Calculated properties

* MnCu2SnTe3Se [No. 8]: r2SCAN electronic DOS in a window of about ±0.2 eV centered on the Fermi energy 0.066 states/eV per atom, spin polarization around the Fermi energy 0.93 %, maximum local spin moment 4.391 μ_B
* Zr3PtRh2Zn3 [No. 189]: r2SCAN electronic DOS in a window of about ±0.2 eV centered on the Fermi energy 0.684 states/eV per atom, Hill-averaged shear modulus GH 44.30 GPa, Young's modulus (Voigt–Reuss–Hill average) 121.4 GPa, elastic constant C11 216.3 GPa, elastic constant C12 136.0 GPa, elastic constant C13 132.3 GPa
* ScPd2Mg2 [No. 164]: PBEsol electronic DOS in a window of about ±0.2 eV centered on the Fermi energy 0.560 states/eV per atom, Hill-averaged shear modulus GH 32.42 GPa, Young's modulus (Voigt–Reuss–Hill average) 86.02 GPa, elastic constant C11 129.7 GPa, elastic constant C12 67.27 GPa, elastic constant C13 55.85 GPa
* BaLaAu2Sn2 [No. 164], +1.5% uniaxial strain along [0001]: LDA electronic DOS in a window of about ±0.2 eV centered on the Fermi energy 0.672 states/eV per atom
* MnZnSn [P4/nmm]: r2SCAN-L (remark: not the ground state) electronic DOS in a window of about ±0.2 eV centered on the Fermi energy 0.555 states/eV per atom, spin polarization around the Fermi energy -25.85 %, maximum local spin moment 3.392 μ_B
* Ba2PdGe [No. 160]: BEEF-vdW electronic DOS in a window of about ±0.2 eV centered on the Fermi energy 0.615 states/eV per atom, average Fermi velocity 3.178 10⁵ m/s
* Ga2NP [P3m1], +2.4% biaxial strain in the (10-10) plane: HSE06 (remark: doubtful: the average over energy may be far from the value at the Fermi level itself, and can even change the other way) electronic DOS in a window of about ±0.2 eV centered on the Fermi energy 0.051 states/eV per atom
* Ta3In [No. 123]: HSE06 electronic DOS in a window of about ±0.2 eV centered on the Fermi energy 0.380 states/eV per atom, average Fermi velocity 5.474 10⁵ m/s
* Sc2TaNbGe2 [No. 115]: r2SCAN electronic DOS in a window of about ±0.2 eV centered on the Fermi energy 0.920 states/eV per atom
* NbAu [P4/mmm]: MS2 electronic DOS in a window of about ±0.2 eV centered on the Fermi energy 0.797 states/eV per atom, average Fermi velocity 5.522 10⁵ m/s
* Nb2Mn3Si [R-3m]: WC electronic DOS in a window of about ±0.2 eV centered on the Fermi energy 1.041 states/eV per atom, spin polarization around the Fermi energy 47.63 %, maximum local spin moment 0.960 μ_B
* MgLaNi2P2 [No. 164]: LDA electronic DOS in a window of about ±0.2 eV centered on the Fermi energy 0.461 states/eV per atom